{"compound": "amorphous In-Ga-Zn-O (In:Ga:Zn = 10:1:1)", "system": "In atom (bonded to 6 O at 2.03 to 2.27 Å), pristine structure from quench run 7", "method": "r²SCAN with semicore states", "remark": "such values missed their lab check, which had only other elements; a learned potential made the glass", "quadrupole coupling C_Q of ¹¹⁵In [MHz]": -103}
{"compound": "indium gallium oxide (amorphous, 2 In per 1 Ga)", "system": "In atom (bonded to 6 O; 3.75 Å from the defect) at an O vacancy (charge +2; the missing O was bonded to 2 In and 1 Ga; nearest metals Ga at 2.0 Å, In at 2.3 Å, In at 2.6 Å, Ga at 2.9 Å and Ga at 3.7 Å)", "method": "LAK on r²SCAN geometries", "remark": "such values missed their lab check, which had only other elements; a learned potential made the glass", "quadrupole coupling C_Q of ¹¹⁵In [MHz]": -226}
{"compound": "indium zinc oxide (amorphous, 5 In per 1 Zn)", "system": "In atom (bonded to 5 O; 3.80 Å from the defect) at interstitial H (charge -1; as H on metal; nearest metals In at 1.9 Å, In at 2.0 Å, In at 2.9 Å, Zn at 3.1 Å and Zn at 3.4 Å)", "method": "r2SCAN", "remark": "such values missed their lab check, which had only other elements; a learned potential made the glass; usually not the lowest form at this charge", "quadrupole coupling C_Q of ¹¹⁵In [MHz]": 201, "field-gradient asymmetry η": 0.43}
{"compound": "indium gallium oxide (amorphous, 1 In per 2 Ga)", "system": "In atom (bonded to 6 O; 2.47 Å from the defect) at interstitial H (charge -1; as a hydroxyl; nearest metals In at 2.5 Å, In at 2.5 Å, In at 2.5 Å, Ga at 2.9 Å and Ga at 3.1 Å)", "method": "HSE06 on r²SCAN geometries", "remark": "such values missed their lab check, which had only other elements; a learned potential made the glass; metals trap two of the electrons, and in HSE06 such forms are almost never as stable as charge +1; includes a lasting rearrangement of the glass", "quadrupole coupling C_Q of ¹¹⁵In [MHz]": 183}